First-principles data

With DFT-HSE06, we obtain for Ti2HfIr2CoGa2 in P-4m2 (remark: doubtful: it relaxed to a cell whose proportions differ from the given one's by over 8%) a density of states within about 0.4 eV of the Fermi energy of 0.412 states/eV per atom. Calculations on As substituting for S (site 6 of 8) in Ta2WMoS8 in P3m1 (1 in 32) with r²SCAN+rVV10 yield a density of states within about 0.4 eV of the Fermi energy of 0.402 states/eV per atom. Calculations on a thin (101̄0)-oriented layer of Fe₃Sn (about 9 Å thick, with Pb for the outermost Sn) with DFT-r2SCAN yield a magnetic moment per atom of 1.90 μB per atom. Calculations on Si on the Al site (4-fold site) in RuPtAl₄ in R3̄m, no. 166 (1 in 16) with mBEEF yield a density of states within about 0.4 eV of the Fermi energy of 0.425 states/eV per atom. With DFT-r2SCAN, we obtain for a (0 1 0)-oriented surface of Sr₂N₂Cl in C2/c, no. 15 (8.1 Å film) an E_vac − E_CBM of 1.29 eV. With DFT-PBEsol, we obtain for Sn on the Cu site in chalcopyrite copper aluminum diselenide (1 in 10) (remark: doubtful) a ΔE_sub of 2.28 eV. With WC, we obtain for N on the O site in Ag₂NiO₂ in R3̄m, no. 166 (12.5% N) (remark: doubtful) a total magnetic moment per cell of 1.029 μB. Calculations on thortveitite-type scandium pyrogermanate with r²SCAN0 yield a calculated largest gap near E_F of 7.473 eV and a calculated electronic gap between occupied and empty levels of 7.473 eV. With LAK, we obtain for the neutral Mg self-interstitial in Mg₂OS in Pmmn, no. 59 (32-atom cell, from the pure elements) (remark: doubtful: it includes the strain energy of another functional's geometry) an energy of formation of 6.53 eV. Calculations on a neutral Si-on-Se antisite in a sheet of Si₂Se (24-atom cell, Se-rich) with DFT-HSE06 yield an energy of formation of 2.58 eV. Calculations on a (1 0 0)-oriented surface of aluminum sulfide (Al₂S₃) in C2/m, no. 12 (22.3 Å film) with LAK yield an E_vac − E_CBM of 4.16 eV. Calculations on Ca₄Cd₂AsPSb₂ in Cm, no. 8 with DFT-r2SCAN (remark: doubtful) yield a conduction-band effective mass of 0.18 m_e. With DFT-PBEsol, we obtain for a thin (110)-oriented layer of CoFe (about 8 Å thick, with Pt for the outermost Fe) a calculated bandgap energy of 0.00 eV. Calculations on Ag on the Pt site in 1T-platinum diselenide (1 in 9) with PET-OMat-S (machine-learned potential) (remark: doubtful: it includes the strain energy of another functional's geometry) yield a ΔE_sub of 1.63 eV. With r²SCAN+rVV10, we obtain for a (1 0 0)-oriented surface of Co₂PtNi in I4/mmm, no. 139 (5.4 Å film) a density of states within about 0.2 eV of the Fermi energy of 0.928 states/eV per atom, a spin polarisation of the electronic states near the Fermi level of -67.45 % and a maximum local spin moment of 2.199 μB. Calculations on a (0 0 1)-oriented surface of Ta₂RuPt in C2/m, no. 12 (9.7 Å film) with DFT-HSE06 yield a density of states within about 0.2 eV of the Fermi energy of 0.516 states/eV per atom.